Simulation summary

## monoclinic HfO₂, Nb_Hf–Y_Hf complex, charge -1, spin 1/2, about C1 symmetry, nucleus: Y with 7 O at 2.17 to 2.36 Å, part of the defect, 3.3 Å from the atom with the most spin
PBEsol on HSE06 geometries results
net spin on the atom (in its Voronoi cell): 0.001 electrons